Simulation summary

- orthorhombic cadmium mercury telluride (CdHg₂Te₃) (No. 22): DFT (PBEsol) volume 26.7 Å³/atom
- tetragonal copper tin oxide (Cu₃SnO₄) (No. 107): rev-vdW-DF2 volume 13.8 Å³/atom